{"compound": "diamond cubic Si", "space_group": "Fd-3m", "system": "Ta on Si's site, charge +1, Ta relaxed off the site", "method": "HSE", "remark": "from a small supercell, whose images affect the defect strongly", "distance r(Ta–Si) to the 3 nearest Si atoms adjacent to Ta or to its site before relaxation [angstrom]": 2.45, "Ta–Si bond-stretching force constant k (3 closest Si among the neighbours of Ta and of its original site) [eV/Å²]": 11.4, "tantalum–silicon separation for the 4th closest Si in the combined coordination environment of Ta and its unrelaxed site [angstrom]": 2.76, "radial force constant for the 4th shortest Ta–Si contact (counting Si atoms neighbouring Ta or its unrelaxed site) [eV/Å²]": 3.5}
{"compound": "4H-SiC", "space_group": "#186", "system": "Ta-for-C substitution (Ta_C), 4H structure, tantalum off-center at the quasicubic carbon site, in the +1 charge state", "method": "GGA-PBEsol", "remark": "from a small supercell, whose images affect the defect strongly", "distance r(Ta–Si) to the 3 nearest Si atoms adjacent to Ta or to its site before relaxation [angstrom]": 2.30, "Ta–Si bond-stretching force constant k (3 closest Si among the neighbours of Ta and of its original site) [eV/Å²]": 18.6, "shortest Ta–C distance among the neighbors of Ta and of its initial site [angstrom]": 2.35, "longitudinal spring constant between tantalum and its nearest carbon atom among the neighbors of its relaxed and initial positions [eV/Å²]": 6.1, "Ta–C distance for the 2nd to 3rd nearest C atoms among the neighbors of Ta and of its initial site [angstrom]": 2.36, "Ta–C stretching force constant for the 2nd to 3rd nearest C atoms among the neighbors of Ta and of its initial site [eV/Å²]": 5.1}